Computed values

hcp barium, (0001) slab, 10.7 Å film by MS-PBEl -> electronic DOS in a window of about ±0.2 eV centered on the Fermi energy 2.267 states/eV per atom
intermetallic NbNi8 (#139) by r2SCAN meta-GGA -> electronic DOS in a window of about ±0.2 eV centered on the Fermi energy 0.979 states/eV per atom, electron spin polarization in an energy window around EF -61.37 %, maximum local spin moment 0.431 Bohr magnetons
intermetallic HfPd4Zn5 (#123), (101) slab, 12.1 Å film by HSE06 hybrid DFT -> electronic DOS in a window of about ±0.2 eV centered on the Fermi energy 0.313 states/eV per atom
Sc2SbS (R-3m) by DFT-LDA -> electronic DOS in a window of about ±0.2 eV centered on the Fermi energy 0.495 states/eV per atom, average Fermi velocity 4.517 10⁵ m/s
PdSeTe (#11), (010) slab, 7.8 Å film by HSE12s -> electronic DOS in a window of about ±0.2 eV centered on the Fermi energy 0.449 states/eV per atom
neodymium nickel germanide (NdNi2Ge2) (#139) by r2SCAN meta-GGA -> electronic DOS in a window of about ±0.2 eV centered on the Fermi energy 0.866 states/eV per atom, electron spin polarization in an energy window around EF -7.05 %, maximum local spin moment 2.822 Bohr magnetons
intermetallic Mg4Sc3Ag (#123), (110) slab, 7.4 Å film by HISS -> electronic DOS in a window of about ±0.2 eV centered on the Fermi energy 0.797 states/eV per atom
intermetallic HfZrAg (#123) by MS0 -> electronic DOS in a window of about ±0.2 eV centered on the Fermi energy 0.435 states/eV per atom
CsCl-type neptunium arsenide, (110) slab, 14.6 Å film by MS-PBEl -> electronic DOS in a window of about ±0.2 eV centered on the Fermi energy 2.514 states/eV per atom, electron spin polarization in an energy window around EF 94.30 %, maximum local spin moment 3.966 Bohr magnetons
intermetallic SrCuBi (#160) by DFT (PBEsol) -> electronic DOS in a window of about ±0.2 eV centered on the Fermi energy 0.185 states/eV per atom, G_Hill 21.99 GPa, Young's modulus (Voigt–Reuss–Hill average) 56.24 GPa, elastic modulus C11 100.7 GPa, elastic modulus C12 32.30 GPa, elastic modulus C13 22.53 GPa
calcium ruthenium silicide (Ca2RuSi2) (#12), (001) slab, 8.8 Å film by HSE06 hybrid DFT -> electronic DOS in a window of about ±0.2 eV centered on the Fermi energy 0.593 states/eV per atom
IrRh4 (I4/m), (110) surface, 4.2 Å film by r²SCAN+D3(BJ)-ATM -> electronic DOS in a window of about ±0.2 eV centered on the Fermi energy 2.071 states/eV per atom